Simulation summary

r²SCAN molecular dynamics gives a recoiling B atom in BN (hexagonal BN structure, atom with 3 N neighbours, 192 atoms at 0 K, lattice from r2SCAN+rVV10, recoil direction [0.37 -1 0.63 0.62] (58° from a bond), passing 0.6 Å from the N atom 4.1 Å along the path, one run with a 39.1 eV recoil) a time of the highest potential energy of 56.9 fs, a distance of the struck atom from its site (at the highest potential energy) of 4.52 Å, a closest B-B approach in the cell of 1.21 Å, a closest B-N approach in the cell of 1.02 Å and a closest N-N approach in the cell of 2.11 Å.